First-principles data

Formula, Space group, Case, Functional, Remark, Substitution energy [eV]
Ge5Si, P3m1, "In substituting for Si, 1 in 4", MACE-MPA-0+D3(BJ) (machine-learned potential), -, 0.7
Au2InGa2, "P63/mmc, No. 194", "indium-site aluminum, substituted fraction x = 1/6", DFT-PBE, -, -0.1
SiSSe, -, "selenium-site bismuth in a sheet, substituted fraction x = 1/12", DFT-PBE, doubtful: it includes the strain energy of another functional's geometry, 2.5
TaWMo, "I4mm, No. 107", "tantalum-site niobium, substituted fraction x = 1/9", r²SCAN+SOC, doubtful: it includes the strain energy of another functional's geometry, 0.2
TaSbO5, "Amm2, No. 38", "antimony-site vanadium, substituted fraction x = 1/4", DFT (r2SCAN), doubtful: it includes the strain energy of another functional's geometry, -3.0
Ge2Si, Cm, "P substituting for Si, 1 in 10", DFT (LDA), doubtful: it includes the strain energy of another functional's geometry, 0.5
aluminum selenide (Al2Se3), "Cc, No. 9", "selenium-site iodine (site 1 of 3), substituted fraction x = 1/18", DFT-PBEsol, -, 1.7
211 MAX phase Zr2AlC, -, "carbon-site chlorine, substituted fraction x = 1/8", DFT (LDA), doubtful: it includes the strain energy of another functional's geometry, 0.1